ThKSe₄ (Cmmm, #65)
functional: r²SCAN+rVV10
ρ_calc: 5.44 g cm⁻³
energy relative to the most stable decomposition products: 96 meV per atom
cohesion energy: 4.39 eV atom⁻¹
density of states at the Fermi level: 0.11 per eV per atom

ferroelectric lithium niobate
functional: r²SCAN+rVV10
ρ_calc: 4.70 g cm⁻³
energy relative to the most stable decomposition products: -26 meV per atom
cohesion energy: 6.22 eV atom⁻¹
expt.: density = 4.6 g/cm³